DFT results

DFT-r2SCAN predicts that MoTc₂Al₂Ge₄ (I4mm) has a formation energy of -0.3 eV per atom.
DFT-r2SCAN predicts that Cu₄TiTe₄ (P-43m) has a formation energy of -0.3 eV per atom.
r²SCAN+U gives CsCoO₂ (I4₁/amd) a formation energy of -1.4 eV per atom.
DFT-HSE06 gives Ba₂B₂O₃F₄ (R32) a formation energy of -3.3 eV per atom.
r²SCAN+rVV10 gives K₃Bi₂Cl₉ (P321) a formation energy of -1.7 eV per atom.
r²SCAN+rVV10 predicts that CrV₃O₅F (P1) has a formation energy of -2.6 eV per atom.
DFT-r2SCAN gives LiCeNi₄As₄ (Pmma) a formation energy of -0.6 eV per atom.
HSE06+D3 predicts that BeSnF4 (P21/m) has a formation energy of -2.8 eV per atom.
r²SCAN+U gives FeVO₃ (R-3) a formation energy of -2.1 eV per atom.
DFT-r2SCAN gives CoRuF₈ (P-1) a formation energy of -2.0 eV per atom.
r²SCAN+rVV10 gives Cs2CoO3 (C2/m) a formation energy of -1.5 eV per atom.
DFT-PBEsol gives NaRu₂As₂ (Pnma) a formation energy of -0.3 eV per atom.